DFT results

Within r²SCAN, YHfRh [C2/m, no. 12] is found to have an Y 4d contribution to N(E_F) in states per eV per Y atom of 0.70, a Hf 5d contribution to N(E_F) in states per eV per Hf atom of 0.70 and a Rh 4d contribution to N(E_F) in states per eV per Rh atom of 0.19. Within r2SCAN+U+rVV10, VBr2 [P-3m1] is found to have an avg. Bader charge (V) of 1.34 e and an avg. Bader charge (Br) of -0.67 e. Within r²SCAN, TiVCo2 [P4/mmm, no. 123] is found to have an avg. Bader charge (Ti) of 1.33 e, an avg. Bader charge (V) of 0.88 e and an avg. Bader charge (Co) of -1.10 e. Within r2SCAN+rVV10, K3AgMg2Cl9 [C2/m, no. 12] is found to have an average electron effective mass of 1.70 m_0. Cs2NaMoBr6 [Fm-3m, no. 225] was studied in r2SCAN+U+rVV10 shifted to the HSE06 gap, where its threshold energy for direct absorption of 10 per micrometer equals 4.15 eV, its absorption coefficient at 589 nm from direct transitions equals 0.00 per μm and its η_max of an ideal 0.5 μm thick solar cell (direct transitions only) equals 0.6 %. Within r²SCAN, Ca2Cu3AgGe4 [P-4m2, no. 115] is found to have a spectral width of the hyperbolic regime of 0.00 eV and a mean interband ε″ (800–2500 nm) of 30. Within r²SCAN, AmB4O8 [C2/c, no. 15] is found to have an atomic volume of 8.6 Å³ per atom. Rb2LiCoH6 [P-3m1] was studied in r²SCAN, where its convex hull distance ΔE_hull equals 0.0 meV atom⁻¹, its E_coh per atom equals 2.55 eV/atom and its crystal density equals 2.90 g/cm^3. Within r2SCAN+rVV10, ReBr4 [C2/m] is found to have a rhenium 5d occupation number per atom of 5.4, a DOS-weighted average of E − E_VBM over occupied Re 5d states of -3.25 eV, a bromine 4p occupation number per atom of 5.2 and a DOS-weighted average of E − E_VBM over occupied Br 4p states of -3.03 eV. Within r2SCAN+rVV10, Rb2Ag2ZrSe3S [P1, no. 1] is found to have a ΔH_f of -1.14 eV/atom. Within r²SCAN, Pd8In2Ge [Immm, no. 71] is found to have an unsigned quadrupole coupling constant (QCC) of Ge of 44.6 MHz and a frequency of the uppermost Ge NQR line of 7.28 MHz. Within r²SCAN, Mg2Pt5Ge [Pbam, no. 55] is found to have a density of states at the Fermi energy including spin-orbit interaction of 0.13 per eV per atom. Within r²SCAN, Zr2Ir3Ga [P63/mmc] is found to have a CIELAB lightness of 79, a colour parameter a* of 0.00, a CIELAB b* of 3 and a colour coordinate C* (CIELAB) of 3. ZrNiRhAu [Pmmm, no. 47] was studied in r²SCAN, where its reflectance (λ = 450 nm) equals 64 %, its reflectance (λ = 550 nm) equals 62 %, its reflectance (λ = 633 nm) equals 63 % and its reflectance (λ = 650 nm) equals 63 %. Within r2SCAN+rVV10, TlInHfBr6 [P-31c, no. 163] is found to have an atomic volume of 35.8 Å³ per atom. CuAu6Zn5 [Cmmm, no. 65] was studied in r²SCAN, where its bulk modulus B_0 equals 139 GPa. Fr5HBr4 [I4/mmm, no. 139] was studied in r2SCAN+rVV10, where its avg. Bader charge (Fr) equals 0.83 e, its avg. Bader charge (H) equals -0.78 e and its avg. Bader charge (Br) equals -0.84 e. AgCoF4 [C2/m, no. 12] was studied in r2SCAN+U, where its avg. Bader charge (Ag) equals 0.85 e, its avg. Bader charge (Co) equals 1.97 e and its avg. Bader charge (F) equals -0.71 e. Ca2Ir3PdGe4 [P-4m2, no. 115] was studied in r²SCAN (remark: metallic, and in good metals electrons carry most of the heat), where its ratio of bulk modulus to shear modulus equals 4.46, its speed of longitudinal sound waves equals 4.27 km/s, its shear wave velocity equals 1.77 km/s, its Debye sound velocity v_D equals 2.01 km/s, its characteristic Debye temperature Θ equals 227 K and its minimum lattice thermal conductivity equals 0.63 W/mK. Li2NpO3 [Cmmm, no. 65] was studied in r2SCAN shifted to the HSE06 gap, where its n_∞ equals 1.97, its high-frequency dielectric constant equals 3.86, its refractive index at 589 nm equals 2.05, its optical anisotropy Δn in the long-wavelength limit equals 0.356, its optical anisotropy Δn (589 nm) equals 0.488 and its Abbe coefficient equals 11. GdCl3 [Cmcm, no. 63] was studied in HSE06, where its computed band gap equals 4.56 eV. Within r²SCAN, SrCuGaSi2 [I-4m2, no. 119] is found to have a mean interband ε″ (800–2500 nm) of 19. Rb2TeI2Br4 [I4/mmm, no. 139] was studied in r2SCAN + spin-orbit coupling, where its magnitude of the valence-band spin splitting equals 0.00 meV, its coefficient α of the SOC-induced valence-band spin splitting equals 0.00 eV Å, its spin-splitting energy ΔE (CB) equals 0.00 meV and its conduction-band spin-splitting coefficient α equals 0.00 eV Å. FrCeCuTe3 [Cmcm, no. 63] was studied in r2SCAN+rVV10, where its average Bader volume of Fr equals 43.2 Å3, its average Bader volume of Ce equals 20.8 Å3, its average Bader volume of Cu equals 16.7 Å3 and its average Bader volume of Te equals 44.7 Å3. BiInO3 [C2/c, no. 15] was studied in r²SCAN, where its elastic modulus c44 equals 35.1 GPa, its elastic modulus c55 equals 47.6 GPa, its elastic modulus c66 equals 45.7 GPa, its elastic modulus c15 equals 10.0 GPa, its elastic modulus c25 equals 2.6 GPa and its elastic modulus c35 equals -3.1 GPa. Cs3LiNp3S8 [R-3m, no. 166] was studied in r2SCAN+rVV10, where its convex hull distance ΔE_hull equals 37 meV atom⁻¹, its E_coh per atom equals 4.62 eV/atom and its crystal density equals 5.05 g/cm^3. Tl2BiP2S7 [C2/c, no. 15] was studied in r2SCAN+rVV10, where its VB1–VB2 splitting equals 0.00 eV. Within r2SCAN+U, KSnMoF6 [P3, no. 143] is found to have a convex hull distance ΔE_hull of 30 meV atom⁻¹, a crystal density of 4.37 g/cm^3 and a spin-orbit-corrected formation energy per atom of -2.726 eV/atom. Ni4IrPd3 [I4/mmm] was studied in r²SCAN, where its bulk modulus B_0 equals 206 GPa. Within r²SCAN, La3Mg2In4 [C2/m, no. 12] is found to have an EFG V_zz (Mg) of 1.61 ×10²¹ V/m², a η of the EFG at Mg of 0.03, an unsigned quadrupole coupling constant (QCC) of Mg of 7.77 MHz and a frequency of the uppermost Mg NQR line of 2.33 MHz. Within r²SCAN, Pd5Bi2Sb2 [C2/m] (remark: metallic, and in good metals electrons carry most of the heat) is found to have a ratio of bulk modulus to shear modulus of 5.13, a speed of longitudinal sound waves of 3.07 km/s, a shear wave velocity of 1.21 km/s, a Debye sound velocity v_D of 1.37 km/s, a characteristic Debye temperature Θ of 150 K and a minimum lattice thermal conductivity of 0.42 W/mK. Na4PdIn3O8 [C2/m, no. 12] was studied in r2SCAN shifted to the HSE06 gap, where its computed onset energy in excess of the band gap E_g equals 0.06 eV, its threshold energy for direct absorption of 10 per micrometer equals 2.57 eV, its absorption coefficient at 589 nm from direct transitions equals 0.00 per μm and its η_max of an ideal 0.5 μm thick solar cell (direct transitions only) equals 15.6 %.